Simulation summary

OsTeSe [Pmn21]
functional: GW (G₀W₀@PBE)
theoretical band gap: 0.60 eV

ZrSiO4 [I41/amd], +1.5% biaxial strain in the (100) plane, other dimensions held
functional: DFT (PBE)
theoretical band gap: 4.47 eV
experiment: unstrained ZrSiO4 (body-centred tetragonal, I41/amd): band gap = 6.5 eV (approximate)

In2N2S2Zr [P-6m2, No. 187], external pressure of 8 GPa
functional: hybrid DFT (HSE06)
theoretical band gap: 0.30 eV

Janus PtSSe [P3m1]
functional: vdW-DF-cx
theoretical band gap: 0.00 eV

Cd2HgS2Se [P3m1, No. 156]
functional: DFT (PBE)
theoretical band gap: 0.22 eV

PbZrO3 (PZO) [Amm2, No. 38], [010] axis strained uniaxially by -1.5%
functional: HSE06@PBE
theoretical band gap: 3.66 eV

Mg3O4Zn [Cmmm, No. 65]
functional: HSE06@PBE
theoretical band gap: 5.01 eV

Au2CoInSn [P3m1, No. 156]
functional: MS2
theoretical band gap: 0.00 eV

Ga2SeS [R3m]
functional: PBE+D3(BJ)
theoretical band gap: 1.11 eV

COSb2 [P-6m2, No. 187], external pressure of 15 GPa
functional: LAK
theoretical band gap: 0.00 eV

Ni6Si2Ge [P-6], at 20 GPa
functional: DFT (LDA)
theoretical band gap: 0.00 eV

Ge5Si3Sn2 [R3m, No. 160], [0001] axis strained uniaxially by -1.5%
functional: hybrid DFT (HSE06)
remark: doubtful: the step to a band edge, which was taken from another method's bands, may not hold here
theoretical band gap: 0.00 eV